When CeNiAsO in P4/nmm is calculated with r2SCAN, the nearest-neighbour Ni–As distance is 2.33 angstrom and the nearest-neighbour Ce–O distance is 2.34 angstrom.
When CsGd(SO4)2 in R32 is calculated with r2SCAN, the nearest-neighbour S–O distance is 1.45 angstrom, the nearest-neighbour Gd–O distance is 2.30 angstrom and the nearest-neighbour Cs–O distance is 3.16 angstrom.
When Ta2CoP in Amm2 is calculated with r2SCAN, the nearest-neighbour Co–P distance is 2.19 angstrom, the nearest-neighbour Ta–Co distance is 2.57 angstrom and the nearest-neighbour Ta–P distance is 2.58 angstrom.
When SrSb2 in Cmm2 is calculated with r2SCAN+rVV10, the shortest Sb–Sb bond length is 2.92 angstrom and the nearest-neighbour Sr–Sb distance is 3.38 angstrom.
When C7H6ClNO3S in P21/c is calculated with r2SCAN+rVV10, the nearest-neighbour C–H distance is 1.08 angstrom, the nearest-neighbour O–N distance is 1.23 angstrom, the shortest C–C bond length is 1.38 angstrom, the nearest-neighbour O–S distance is 1.49 angstrom and the nearest-neighbour C–Cl distance is 1.77 angstrom.
We ran r2SCAN on BaMgZnGe2 in I-4m2 and found that its shortest Ge–Ge bond length is 2.61 angstrom, its nearest-neighbour Mg–Ge distance is 2.71 angstrom, its nearest-neighbour Zn–Ge distance is 2.71 angstrom and its nearest-neighbour Ba–Ge distance is 3.49 angstrom.
We ran r2SCAN on ZrTiPdIn in P4mm and found that its nearest-neighbour Ti–Pd distance is 2.72 angstrom, its nearest-neighbour Zr–Pd distance is 2.93 angstrom and its nearest-neighbour Ti–In distance is 3.02 angstrom.
We ran r2SCAN on Ti3IrO in I4/mcm and found that its nearest-neighbour Ti–O distance is 2.05 angstrom and its nearest-neighbour Ti–Ir distance is 2.61 angstrom.
When Na3Tl(TeO3)2 in P-3 is calculated with r2SCAN, the nearest-neighbour Te–O distance is 1.86 angstrom, the nearest-neighbour Na–O distance is 2.33 angstrom and the nearest-neighbour Tl–O distance is 2.90 angstrom.
We ran r2SCAN on NiZn2Ga in P63/mmc and found that its nearest-neighbour Ni–Ga distance is 2.35 angstrom and its nearest-neighbour Ni–Zn distance is 2.50 angstrom.
We ran r2SCAN on LaCu in Pnma and found that its shortest Cu–Cu bond length is 2.59 angstrom and its nearest-neighbour La–Cu distance is 2.93 angstrom.
When MgIrIn2 in Cmcm is calculated with r2SCAN, the nearest-neighbour Ir–In distance is 2.73 angstrom and the nearest-neighbour Mg–Ir distance is 2.83 angstrom.
When Ni16GeP5 in P-1 is calculated with r2SCAN, the nearest-neighbour Ni–P distance is 2.17 angstrom and the nearest-neighbour Ni–Ge distance is 2.37 angstrom.
We ran r2SCAN on Ba2LaZn2TaO8 in P4/mmm and found that its nearest-neighbour Ta–O distance is 1.95 angstrom, its nearest-neighbour Zn–O distance is 2.04 angstrom, its nearest-neighbour La–O distance is 2.55 angstrom and its nearest-neighbour Ba–O distance is 2.86 angstrom.
When CdBeBr4 in P-42c is calculated with r2SCAN+rVV10, the nearest-neighbour Be–Br distance is 2.19 angstrom and the nearest-neighbour Cd–Br distance is 2.61 angstrom.
When Ca3YRhO6 in R-3c is calculated with r2SCAN, the nearest-neighbour Rh–O distance is 2.06 angstrom, the nearest-neighbour Y–O distance is 2.26 angstrom and the nearest-neighbour Ca–O distance is 2.38 angstrom.
When C13H14CuN4O2S in P-1 is calculated with r2SCAN+rVV10, the shortest C–C bond length is 1.38 angstrom, the nearest-neighbour C–S distance is 1.76 angstrom and the nearest-neighbour Cu–N distance is 1.89 angstrom.
We ran r2SCAN on Y3Ru2Pd in P4/mmm and found that its nearest-neighbour Y–Ru distance is 2.91 angstrom and its nearest-neighbour Y–Pd distance is 3.02 angstrom.
We ran r2SCAN on Sc3Ni2Zn3 in P-62m and found that its nearest-neighbour Sc–Ni distance is 2.63 angstrom and its nearest-neighbour Ni–Zn distance is 2.66 angstrom.
When Hf3PdPt2In2Al in Amm2 is calculated with r2SCAN, the nearest-neighbour Pd–Al distance is 2.50 angstrom, the nearest-neighbour Pt–Al distance is 2.64 angstrom, the nearest-neighbour Pd–In distance is 2.70 angstrom and the nearest-neighbour Hf–Pt distance is 2.76 angstrom.
We ran r2SCAN on KAuS5 in Ibam and found that its shortest S–S bond length is 2.07 angstrom, its nearest-neighbour Au–S distance is 2.31 angstrom and its nearest-neighbour K–S distance is 3.26 angstrom.
We ran r2SCAN on Ag5Au in Cmmm and found that its shortest Ag–Ag bond length is 2.90 angstrom and its nearest-neighbour Ag–Au distance is 2.90 angstrom.
When Pb5S2I6 in C2/m is calculated with r2SCAN+rVV10, the nearest-neighbour Pb–S distance is 2.72 angstrom and the nearest-neighbour Pb–I distance is 3.20 angstrom.
We ran r2SCAN+U+rVV10 on Cs4MnAs2Cl12 in R-3m and found that its nearest-neighbour As–Cl distance is 2.32 angstrom, its nearest-neighbour Mn–Cl distance is 2.52 angstrom and its nearest-neighbour Cs–Cl distance is 3.54 angstrom.
We ran r2SCAN on Ti5Bi2As2 in Cmce and found that its nearest-neighbour Ti–As distance is 2.57 angstrom and its nearest-neighbour Ti–Bi distance is 2.86 angstrom.
We ran r2SCAN+rVV10 on Tl4USe4 in C2/m and found that its nearest-neighbour U–Se distance is 2.80 angstrom and its nearest-neighbour Tl–Se distance is 3.00 angstrom.
We ran r2SCAN+U on ZnNiO(AsO4) in Pnma and found that its nearest-neighbour As–O distance is 1.67 angstrom, its nearest-neighbour Zn–O distance is 1.86 angstrom and its nearest-neighbour Ni–O distance is 1.87 angstrom.
When NbNiSi2 in P4/nmm is calculated with r2SCAN, the nearest-neighbour Ni–Si distance is 2.30 angstrom, the shortest Si–Si bond length is 2.52 angstrom and the nearest-neighbour Nb–Si distance is 2.67 angstrom.
We ran r2SCAN+rVV10 on Cs2NaLi2I5 in C2/m and found that its nearest-neighbour Li–I distance is 2.73 angstrom, its nearest-neighbour Na–I distance is 3.23 angstrom and its nearest-neighbour Cs–I distance is 3.80 angstrom.
When Ti2Mn2Ir2GaSi in P-4m2 is calculated with r2SCAN, the nearest-neighbour Ir–Si distance is 2.55 angstrom, the nearest-neighbour Ti–Ir distance is 2.55 angstrom, the nearest-neighbour Ti–Mn distance is 2.56 angstrom and the nearest-neighbour Mn–Ga distance is 2.59 angstrom.
When NaAcBe2H8 in P-3 is calculated with r2SCAN, the nearest-neighbour Be–H distance is 1.41 angstrom, the nearest-neighbour Na–H distance is 2.26 angstrom and the nearest-neighbour Ac–H distance is 2.52 angstrom.
When Y6CoAu2 in P21/c is calculated with r2SCAN, the nearest-neighbour Y–Co distance is 2.62 angstrom and the nearest-neighbour Y–Au distance is 2.93 angstrom.